Calculated properties

scalar-relativistic MP2 run on Ar–Mn pair (neutral atoms, isolated), lowest potential curve found, separated-atom asymptote set to zero (remark: not checked against measurements; less sure, as one determinant describes the pair poorly) finished: interaction energy ΔE_int at 0.2 Å = 8616.8 eV
scalar-relativistic Hartree-Fock run on Cs–Lu pair (neutral atoms, isolated), lowest potential curve found, separated-atom asymptote set to zero (remark: not checked against measurements) finished: interaction energy ΔE_int at 1.5 Å = 50.98 eV, interaction energy ΔE_int at 1.6 Å = 37.25 eV, interaction energy ΔE_int at 1.8 Å = 20.35 eV, interaction energy ΔE_int at 2 Å = 11.37 eV, interaction energy ΔE_int at 2.2 Å = 6.436 eV, interaction energy ΔE_int at 2.4 Å = 3.614 eV
scalar-relativistic PBE0 run on Na–V pair (neutral atoms, isolated), lowest potential curve found, separated-atom asymptote set to zero (remark: not checked against measurements) finished: interaction energy ΔE_int at 0.15 Å = 8952.3 eV, interaction energy ΔE_int at 0.2 Å = 5115.3 eV, interaction energy ΔE_int at 0.25 Å = 3198.6 eV, interaction energy ΔE_int at 0.3 Å = 2157.5 eV, interaction energy ΔE_int at 0.35 Å = 1532.3 eV, interaction energy ΔE_int at 0.4 Å = 1079.4 eV
scalar-relativistic MP2 run on S–Ir pair (neutral atoms, isolated), lowest potential curve found, separated-atom asymptote set to zero (remark: not checked against measurements; lacks spin-orbit coupling, which matters here) finished: interaction energy ΔE_int at 1.6 Å = 0.342 eV, interaction energy ΔE_int at 1.8 Å = -3.409 eV, interaction energy ΔE_int at 2 Å = -4.517 eV
scalar-relativistic MP2 run on Be–Si pair (neutral atoms, isolated), lowest potential curve found, separated-atom asymptote set to zero (remark: not checked against measurements) finished: interaction energy ΔE_int at 1.2 Å = 11.38 eV, interaction energy ΔE_int at 1.3 Å = 7.613 eV, interaction energy ΔE_int at 1.4 Å = 4.866 eV, interaction energy ΔE_int at 1.5 Å = 2.924 eV, interaction energy ΔE_int at 1.6 Å = 1.344 eV, interaction energy ΔE_int at 1.8 Å = -0.311 eV
scalar-relativistic LDA run on Ca–Hf pair (neutral atoms, isolated), lowest potential curve found, separated-atom asymptote set to zero (remark: not checked against measurements) finished: interaction energy ΔE_int at 0.3 Å = 8222.3 eV, interaction energy ΔE_int at 0.35 Å = 5476.0 eV, interaction energy ΔE_int at 0.4 Å = 3756.2 eV, interaction energy ΔE_int at 0.45 Å = 2619.5 eV, interaction energy ΔE_int at 0.5 Å = 1867.6 eV, interaction energy ΔE_int at 0.6 Å = 1020.2 eV
scalar-relativistic r2SCAN run on Si–Rb pair (neutral atoms, isolated), lowest potential curve found, separated-atom asymptote set to zero (remark: not checked against measurements) finished: interaction energy ΔE_int at 0.5 Å = 1071.7 eV, interaction energy ΔE_int at 0.6 Å = 605.4 eV, interaction energy ΔE_int at 0.7 Å = 365.2 eV, interaction energy ΔE_int at 0.8 Å = 237.2 eV, interaction energy ΔE_int at 0.9 Å = 161.6 eV, interaction energy ΔE_int at 1 Å = 112.3 eV
scalar-relativistic MP2 run on In–Ir pair (neutral atoms, isolated), lowest potential curve found, separated-atom asymptote set to zero (remark: not checked against measurements) finished: interaction energy ΔE_int at 0.9 Å = 465.1 eV, interaction energy ΔE_int at 1 Å = 293.5 eV
scalar-relativistic ωB97M-V run on Se–Sb pair (neutral atoms, isolated), lowest potential curve found, separated-atom asymptote set to zero (remark: not checked against measurements) finished: interaction energy ΔE_int at 0.3 Å = 10317.6 eV, interaction energy ΔE_int at 0.35 Å = 7000.2 eV, interaction energy ΔE_int at 0.4 Å = 4940.8 eV, interaction energy ΔE_int at 0.45 Å = 3476.5 eV, interaction energy ΔE_int at 0.5 Å = 2512.3 eV, interaction energy ΔE_int at 0.6 Å = 1421.5 eV
scalar-relativistic ωB97M-V run on an isolated pair of neutral Ne and Hf atoms, lowest electronic state found, relative to the separate atoms (remark: not checked against measurements) finished: interaction energy ΔE_int at 0.25 Å = 6891.1 eV, interaction energy ΔE_int at 0.3 Å = 4442.8 eV, interaction energy ΔE_int at 0.35 Å = 2942.6 eV, interaction energy ΔE_int at 0.4 Å = 2023.3 eV, interaction energy ΔE_int at 0.45 Å = 1438.5 eV, interaction energy ΔE_int at 0.5 Å = 1046.2 eV
scalar-relativistic r2SCAN run on O–Ge pair (neutral atoms, isolated), lowest potential curve found, separated-atom asymptote set to zero (remark: not checked against measurements) finished: interaction energy ΔE_int at 1 Å = 30.78 eV, interaction energy ΔE_int at 1.1 Å = 13.74 eV, interaction energy ΔE_int at 1.2 Å = 3.691 eV, interaction energy ΔE_int at 1.3 Å = -2.003 eV, interaction energy ΔE_int at 1.4 Å = -5.028 eV
scalar-relativistic LDA run on Cl–Hf pair (neutral atoms, isolated), lowest potential curve found, separated-atom asymptote set to zero (remark: not checked against measurements) finished: interaction energy ΔE_int at 0.3 Å = 7145.1 eV, interaction energy ΔE_int at 0.35 Å = 4766.7 eV, interaction energy ΔE_int at 0.4 Å = 3297.4 eV, interaction energy ΔE_int at 0.45 Å = 2322.9 eV, interaction energy ΔE_int at 0.5 Å = 1659.3 eV, interaction energy ΔE_int at 0.6 Å = 900.3 eV
scalar-relativistic MP2 run on H–La pair (neutral atoms, isolated), lowest potential curve found, separated-atom asymptote set to zero (remark: not checked against measurements) finished: interaction energy ΔE_int at 0.8 Å = 34.19 eV, interaction energy ΔE_int at 0.9 Å = 21.18 eV, interaction energy ΔE_int at 1 Å = 12.97 eV, interaction energy ΔE_int at 1.1 Å = 7.679 eV, interaction energy ΔE_int at 1.2 Å = 4.178 eV, interaction energy ΔE_int at 1.3 Å = 1.802 eV
scalar-relativistic Hartree-Fock run on La–La pair (neutral atoms, isolated), lowest potential curve found, separated-atom asymptote set to zero (remark: not checked against measurements) finished: interaction energy ΔE_int at 1.4 Å = 90.05 eV, interaction energy ΔE_int at 1.5 Å = 62.61 eV, interaction energy ΔE_int at 1.6 Å = 43.29 eV, interaction energy ΔE_int at 1.8 Å = 20.57 eV, interaction energy ΔE_int at 2 Å = 9.513 eV, interaction energy ΔE_int at 2.2 Å = 4.152 eV
scalar-relativistic ωB97M-V run on an isolated pair of neutral Li and Se atoms, lowest electronic state found, relative to the separate atoms (remark: not checked against measurements) finished: interaction energy ΔE_int at 0.1 Å = 7176.7 eV, interaction energy ΔE_int at 0.125 Å = 4989.0 eV, interaction energy ΔE_int at 0.15 Å = 3617.0 eV, interaction energy ΔE_int at 0.2 Å = 2060.7 eV, interaction energy ΔE_int at 0.25 Å = 1278.7 eV, interaction energy ΔE_int at 0.3 Å = 853.2 eV
scalar-relativistic r2SCAN run on O–Zr pair (neutral atoms, isolated), lowest potential curve found, separated-atom asymptote set to zero (remark: not checked against measurements) finished: interaction energy ΔE_int at 0.45 Å = 897.1 eV, interaction energy ΔE_int at 0.5 Å = 667.9 eV, interaction energy ΔE_int at 0.6 Å = 383.4 eV, interaction energy ΔE_int at 0.7 Å = 218.1 eV